Computed values

Crystal  Symmetry  Theory  Remark  Total magnetic moment per atom [μB/atom]
Au2 Li1 O4 Pt1  P2/m  DFT (r2SCAN)  the magnetic order is undecided  0.09
B1 Cs1 O1 S1  Pnma  r²SCAN+rVV10  -  0.00
B1 Cu1 F1 Ni1 O3  Pc  r²SCAN+U  -  0.00
IrPt3Zn4  I4/mmm  DFT (r2SCAN)  -  0.00
Be4 Cd1 S5  I-4m2  DFT-PBE  -  0.00
Be1 Cu1 N1  I4/mmm  hybrid DFT (HSE06)  -  0.00
Cl6 In2 Sn1  Fm-3m  HSEsol  -  0.00
Co4 Li3 O8  P-3m1  DFT (r2SCAN)  the magnetic order is undecided  0.00
Hg1 Rb2 S2  Pa-3  r²SCAN+rVV10  -  0.00
Ba1 Ni1 O5 Y2  Immm  r²SCAN+U  -  0.00
F3 V1  I4/mcm  r²SCAN+U  -  0.50
LiMg2GaS4  I-4  HSEsol  -  0.00
wurtzite ZnTe  P6_3mc  HSEsol  -  0.00
Br1 Cl1 Cr1  C2/c  r²SCAN+U  -  0.00
Ge1 Mn1 Y1  Pnma  DFT (r2SCAN)  -  0.00
B3 Dy1 O6  C2  r²SCAN+rVV10  4f moments left out  0.00
(H3O)2Ca(SO4)2  C2  r²SCAN+rVV10  -  0.00
Br1 Fe3 O6 Sr2  Fmm2  DFT (r2SCAN)  -  0.00
Ag1 Ba2 O6 W1  C2/m  DFT (r2SCAN)  -  0.00
LiCaAlF6  P6322  DFT (r2SCAN)  -  0.00
Li1 Mn1 O2  Cmc2_1  r²SCAN+U+rVV10  -  0.00
EuBeSiO4  P63  DFT (r2SCAN)  the magnetic order is undecided  1.00
Au1 Cs2 I1  R-3m  DFT-PBE  -  0.00
stannite-type Cu2HgSnTe4  -  DFT (r2SCAN)  -  0.00